Computed values

zincblende CSi, Au_C, charge state +3, free-carrier scattering neglected; HSE06 (partly with r2SCAN force constants) + T-matrix and Boltzmann transport (remark: the same calculation in r2SCAN missed its lab check on dopants that give free carriers; the defect's scattering is probably a little low; from a small supercell, whose images affect the defect strongly); defect concentration at which κ_latt(300 K) is 10% below its defect-free value 2.4e+18 cm^-3; defect concentration at which κ_latt(300 K) is 50% below its defect-free value 3.5e+19 cm^-3